PET-OMat-S (machine-learned potential) run on Pb2Si in I-4m2, #119 finished: elastic stiffness coefficient c44 = 10.80 GPa, Voigt-Reuss-Hill Poisson ratio ν_VRH = 0.366, longitudinal sound speed in the polycrystalline material = 2.666 km/s, transverse wave speed cT in a polycrystalline solid = 1.226 km/s, θD^el = 125.8 K
SOGGA run on AlB2-type CrB2 in P6/mmm, +2.25% biaxial strain in the (11-20) plane finished: calculated E_gap = 0.00 eV [observed: unstrained CrB2 (P6/mmm): band gap 0 eV (a metal, no gap)]
PET-MAD-S 1.6 (machine-learned potential) run on T2-MgAl2C2 finished: orientation-averaged phonon thermal conductivity at 300 K = 20.91 W/(m K), lattice thermal conductivity κ⊥ (normal to c) at 300 K = 23.08 W/(m K), lattice contribution to the c-axis thermal conductivity at 300 K = 16.58 W/(m K), direction-averaged lattice contribution to the thermal conductivity at 300 K with every element isotopically pure = 21.61 W/(m K)
r2SCAN run on HfZrSnSe6 in P312, #149 (remark: doubtful: it includes the strain energy of another functional's geometry) finished: formation enthalpy = -1.13 eV atom⁻¹
r2SCAN run on BaMgSi3 in I-4m2, #119 finished: volume per atom = 22.5 Å³ per atom
PET-MAD-S 1.6 (machine-learned potential) run on SrHfSe3 in P-1 finished: lowest zone-center optical phonon frequency (negative if imaginary) = 39.78 1/cm
r2SCAN run on In3PAs2 in P3m1, #156 finished: mass density = 5.275 g cm⁻³, mean NN distance = 2.600 Å, a-axis length = 4.271 Å, c-axis length = 10.47 Å, average As-site bond length (4 nearest neighbors) = 2.631 Å
SOGGA run on Cd2Zn3Te5 in I-4m2, #119 finished: formation enthalpy = -0.33 eV atom⁻¹
PBEsol run on Fr2NbSeI5 in I4mm, #107 finished: calculated E_gap = 0.44 eV
BEEF-vdW run on alpha-Ta2C in P-3m1, #164 finished: density of electronic states g(E) within roughly 0.2 eV on either side of the Fermi level = 0.241 states/eV per atom, mean carrier speed at the Fermi energy = 4.542 10⁵ m/s
LDA run on CdAl4As4S in R3m, +1% biaxial strain in the (10-10) plane finished: calculated smallest direct gap = 1.214 eV
rVV10 run on Au2Tl2I3Br5 in P1, #1, (001) biaxial strain, ε = -1.5% finished: volume per atom = 34.9 Å³ per atom